crystal, space group, case, theory, remark, DMFT energy of the lowest plasmon for the most conductive or the average polarisation [eV]
MgIrO4, P2/c, "double counting: following, bands: r2scan, kelvin: 600, wavelength: 633", "r2SCAN+DMFT at 600 K with a U on the anions, paramagnetic", "as a metal, which may be false", 1.54
6H-perovskite NaBa3Ru2O9, -, -, "r2SCAN+DMFT at 600 K with no U on the anions, paramagnetic", -, 1.39